{"formula": "orthorhombic selenium (Se)", "sg": "#20", "case": "holes", "xc": "r²SCAN + SOC", "Seebeck coefficient at 300 K (doping 1e+18 per cm³) [μV/K]": 545, "Seebeck coefficient at 300 K (doping 1e+19 per cm³) [μV/K]": 352, "Seebeck coefficient at 300 K (doping 1e+20 per cm³) [μV/K]": 198, "Seebeck coefficient at 300 K (doping 1e+21 per cm³) [μV/K]": 95}
{"formula": "CdGaSbTe", "sg": "R3m", "case": "holes", "xc": "r²SCAN + SOC", "remark": "The undoped crystal's own electrons and holes change the coefficient by 10 μV/K or more up to 10¹⁸ per cm³ at 300 K, up to 10¹⁹ at 600 K and up to 10¹⁹ at 900 K, and the second set's often at heavier doping and lower temperature too. Those values, of which some even have their sign reversed, hang on the gap, and on giving electrons and holes the same relaxation time. r2SCAN usually makes a gap too narrow. HSE06 gives these bands a gap of 0.41 eV", "Seebeck coefficient at 300 K (doping 1e+18 per cm³) [μV/K]": 283, "Seebeck coefficient at 300 K (doping 1e+19 per cm³) [μV/K]": 162, "Seebeck coefficient at 300 K (doping 1e+20 per cm³) [μV/K]": 81, "Seebeck coefficient at 300 K (doping 1e+21 per cm³) [μV/K]": 25}
{"formula": "Zn3(BO3)2", "sg": "P-1", "case": "electrons", "xc": "HSE06 + SOC", "Seebeck coefficient at 300 K (doping 1e+18 per cm³) [μV/K]": -394, "Seebeck coefficient at 300 K (doping 1e+19 per cm³) [μV/K]": -204, "Seebeck coefficient at 300 K (doping 1e+20 per cm³) [μV/K]": -63}
{"formula": "trigonal indium(I) sulfide (In2S)", "sg": "#157", "case": "holes", "xc": "r²SCAN + SOC", "remark": "The undoped crystal's own electrons and holes change the coefficient by 10 μV/K or more up to 10²⁰ per cm³ at 300 K, up to 10²⁰ at 600 K and up to 10²¹ at 900 K, and the second set's often at heavier doping and lower temperature too. Those values hang on the overlap, and on giving electrons and holes the same relaxation time. r2SCAN can close a real gap. HSE06 gives these bands no gap", "Seebeck coefficient at 300 K (doping 1e+18 per cm³) [μV/K]": 53, "Seebeck coefficient at 300 K (doping 1e+19 per cm³) [μV/K]": 53, "Seebeck coefficient at 300 K (doping 1e+20 per cm³) [μV/K]": 54, "Seebeck coefficient at 300 K (doping 1e+21 per cm³) [μV/K]": 29}
{"formula": "tetragonal Ga2S4Te", "sg": "#87", "case": "n-type carriers", "xc": "HSE06 + SOC", "Seebeck coefficient at 300 K (doping 1e+18 per cm³) [μV/K]": -549, "Seebeck coefficient at 300 K (doping 1e+19 per cm³) [μV/K]": -353, "Seebeck coefficient at 300 K (doping 1e+20 per cm³) [μV/K]": -179, "Seebeck coefficient at 300 K (doping 1e+21 per cm³) [μV/K]": -66}
{"formula": "In4Sn3O12", "sg": "P1", "case": "electrons", "xc": "HSE06 + SOC", "Seebeck coefficient at 300 K (doping 1e+18 per cm³) [μV/K]": -296, "Seebeck coefficient at 300 K (doping 1e+19 per cm³) [μV/K]": -122, "Seebeck coefficient at 300 K (doping 1e+20 per cm³) [μV/K]": -31}
{"formula": "tetragonal B4H20MgN4Na2", "sg": "#88", "case": "holes", "xc": "r²SCAN + SOC", "remark": "The holes are so heavy that they may hop rather than move in bands, which the calculation assumes", "Seebeck coefficient at 300 K (doping 1e+18 per cm³) [μV/K]": 766, "Seebeck coefficient at 300 K (doping 1e+19 per cm³) [μV/K]": 568, "Seebeck coefficient at 300 K (doping 1e+20 per cm³) [μV/K]": 369, "Seebeck coefficient at 300 K (doping 1e+21 per cm³) [μV/K]": 171}
{"formula": "cubic rubidium cadmium fluoride", "sg": "#221", "case": "holes", "xc": "r²SCAN + SOC", "Seebeck coefficient at 300 K (doping 1e+18 per cm³) [μV/K]": 698, "Seebeck coefficient at 300 K (doping 1e+19 per cm³) [μV/K]": 500, "Seebeck coefficient at 300 K (doping 1e+20 per cm³) [μV/K]": 301, "Seebeck coefficient at 300 K (doping 1e+21 per cm³) [μV/K]": 108}
{"formula": "orthorhombic germanium monoxide (GeO)", "sg": "#57", "case": "n-type carriers", "xc": "HSE06 + SOC", "Seebeck coefficient at 300 K (doping 1e+18 per cm³) [μV/K]": -524, "Seebeck coefficient at 300 K (doping 1e+19 per cm³) [μV/K]": -328, "Seebeck coefficient at 300 K (doping 1e+20 per cm³) [μV/K]": -147, "Seebeck coefficient at 300 K (doping 1e+21 per cm³) [μV/K]": -46}
{"formula": "monoclinic GeSe3Si", "sg": "#12", "case": "n-type carriers", "xc": "HSE06 + SOC", "Seebeck coefficient at 300 K (doping 1e+18 per cm³) [μV/K]": -425, "Seebeck coefficient at 300 K (doping 1e+19 per cm³) [μV/K]": -231, "Seebeck coefficient at 300 K (doping 1e+20 per cm³) [μV/K]": -75, "Seebeck coefficient at 300 K (doping 1e+21 per cm³) [μV/K]": -38}
{"formula": "BaGeTeO6", "sg": "P-31c", "case": "holes", "xc": "r²SCAN + SOC", "remark": "The holes are so heavy that they may hop rather than move in bands, which the calculation assumes", "Seebeck coefficient at 300 K (doping 1e+18 per cm³) [μV/K]": 770, "Seebeck coefficient at 300 K (doping 1e+19 per cm³) [μV/K]": 571, "Seebeck coefficient at 300 K (doping 1e+20 per cm³) [μV/K]": 374, "Seebeck coefficient at 300 K (doping 1e+21 per cm³) [μV/K]": 180}
{"formula": "cubic Ca6FGe2N", "sg": "#225", "case": "n-type carriers", "xc": "HSE06 + SOC", "Seebeck coefficient at 300 K (doping 1e+18 per cm³) [μV/K]": -361, "Seebeck coefficient at 300 K (doping 1e+19 per cm³) [μV/K]": -178, "Seebeck coefficient at 300 K (doping 1e+20 per cm³) [μV/K]": -58}
{"formula": "orthorhombic ordered GeSe0.5S0.5", "sg": "#26", "case": "holes", "xc": "HSE06 + SOC", "Seebeck coefficient at 300 K (doping 1e+18 per cm³) [μV/K]": 506, "Seebeck coefficient at 300 K (doping 1e+19 per cm³) [μV/K]": 313, "Seebeck coefficient at 300 K (doping 1e+20 per cm³) [μV/K]": 156, "Seebeck coefficient at 300 K (doping 1e+21 per cm³) [μV/K]": 61}
{"formula": "cubic rubidium hexafluorotitanate", "sg": "#225", "case": "holes", "xc": "r²SCAN + SOC", "remark": "The holes are so heavy that they may hop rather than move in bands, which the calculation assumes", "Seebeck coefficient at 300 K (doping 1e+18 per cm³) [μV/K]": 856, "Seebeck coefficient at 300 K (doping 1e+19 per cm³) [μV/K]": 657, "Seebeck coefficient at 300 K (doping 1e+20 per cm³) [μV/K]": 459, "Seebeck coefficient at 300 K (doping 1e+21 per cm³) [μV/K]": 260}
{"formula": "triclinic Al2Cs2O9P2", "sg": "#2", "case": "holes", "xc": "r²SCAN + SOC", "remark": "The holes are so heavy that they may hop rather than move in bands, which the calculation assumes", "Seebeck coefficient at 300 K (doping 1e+18 per cm³) [μV/K]": 754, "Seebeck coefficient at 300 K (doping 1e+19 per cm³) [μV/K]": 556, "Seebeck coefficient at 300 K (doping 1e+20 per cm³) [μV/K]": 358, "Seebeck coefficient at 300 K (doping 1e+21 per cm³) [μV/K]": 166}
{"formula": "tetragonal InRbTe2", "sg": "#140", "case": "holes", "xc": "r²SCAN + SOC", "Seebeck coefficient at 300 K (doping 1e+18 per cm³) [μV/K]": 486, "Seebeck coefficient at 300 K (doping 1e+19 per cm³) [μV/K]": 296, "Seebeck coefficient at 300 K (doping 1e+20 per cm³) [μV/K]": 147, "Seebeck coefficient at 300 K (doping 1e+21 per cm³) [μV/K]": 54}
{"formula": "C24H20BRb", "sg": "I-42m", "case": "holes", "xc": "r²SCAN + SOC", "remark": "The holes are so heavy that they may hop rather than move in bands, which the calculation assumes", "Seebeck coefficient at 300 K (doping 1e+18 per cm³) [μV/K]": 806, "Seebeck coefficient at 300 K (doping 1e+19 per cm³) [μV/K]": 607, "Seebeck coefficient at 300 K (doping 1e+20 per cm³) [μV/K]": 408, "Seebeck coefficient at 300 K (doping 1e+21 per cm³) [μV/K]": 204}
{"formula": "Al3O3(PO4)", "sg": "R3m", "case": "electrons", "xc": "HSE06 + SOC", "Seebeck coefficient at 300 K (doping 1e+18 per cm³) [μV/K]": -385, "Seebeck coefficient at 300 K (doping 1e+19 per cm³) [μV/K]": -196, "Seebeck coefficient at 300 K (doping 1e+20 per cm³) [μV/K]": -60}
{"formula": "monoclinic Ca5N6Si2", "sg": "#12", "case": "n-type carriers", "xc": "HSE06 + SOC", "Seebeck coefficient at 300 K (doping 1e+18 per cm³) [μV/K]": -564, "Seebeck coefficient at 300 K (doping 1e+19 per cm³) [μV/K]": -367, "Seebeck coefficient at 300 K (doping 1e+20 per cm³) [μV/K]": -179, "Seebeck coefficient at 300 K (doping 1e+21 per cm³) [μV/K]": -51}
{"formula": "parkerite-type Bi2Pd3Se2", "case": "holes", "xc": "r²SCAN + SOC", "remark": "The undoped crystal's own electrons and holes change the coefficient by 10 μV/K or more up to 10²¹ per cm³ at 300 K, up to 10²¹ at 600 K and up to 10²¹ at 900 K, and the second set's often at heavier doping and lower temperature too. Those values, of which some even have their sign reversed, hang on the overlap, and on giving electrons and holes the same relaxation time. r2SCAN can close a real gap. HSE06 gives these bands no gap", "Seebeck coefficient at 300 K (doping 1e+18 per cm³) [μV/K]": -6, "Seebeck coefficient at 300 K (doping 1e+19 per cm³) [μV/K]": -6, "Seebeck coefficient at 300 K (doping 1e+20 per cm³) [μV/K]": -7, "Seebeck coefficient at 300 K (doping 1e+21 per cm³) [μV/K]": -11}
{"formula": "orthorhombic NbRhSi", "sg": "#62", "case": "n-type carriers", "xc": "HSE06 + SOC", "Seebeck coefficient at 300 K (doping 1e+18 per cm³) [μV/K]": 9, "Seebeck coefficient at 300 K (doping 1e+19 per cm³) [μV/K]": 9, "Seebeck coefficient at 300 K (doping 1e+20 per cm³) [μV/K]": 8, "Seebeck coefficient at 300 K (doping 1e+21 per cm³) [μV/K]": -9}
{"formula": "monoclinic GeS6Si2", "sg": "#15", "case": "n-type carriers", "xc": "r²SCAN + SOC", "Seebeck coefficient at 300 K (doping 1e+18 per cm³) [μV/K]": -458, "Seebeck coefficient at 300 K (doping 1e+19 per cm³) [μV/K]": -266, "Seebeck coefficient at 300 K (doping 1e+20 per cm³) [μV/K]": -125, "Seebeck coefficient at 300 K (doping 1e+21 per cm³) [μV/K]": -64}
{"formula": "Mg4B6O13", "sg": "I-43m", "case": "holes", "xc": "r²SCAN + SOC", "remark": "The holes are so heavy that they may hop rather than move in bands, which the calculation assumes", "Seebeck coefficient at 300 K (doping 1e+18 per cm³) [μV/K]": 825, "Seebeck coefficient at 300 K (doping 1e+19 per cm³) [μV/K]": 627, "Seebeck coefficient at 300 K (doping 1e+20 per cm³) [μV/K]": 428, "Seebeck coefficient at 300 K (doping 1e+21 per cm³) [μV/K]": 230}
{"formula": "rhombohedral tungsten ditelluride (WTe2)", "sg": "#160", "case": "holes", "xc": "HSE06 + SOC", "Seebeck coefficient at 300 K (doping 1e+18 per cm³) [μV/K]": 489, "Seebeck coefficient at 300 K (doping 1e+19 per cm³) [μV/K]": 290, "Seebeck coefficient at 300 K (doping 1e+20 per cm³) [μV/K]": 101, "Seebeck coefficient at 300 K (doping 1e+21 per cm³) [μV/K]": 28}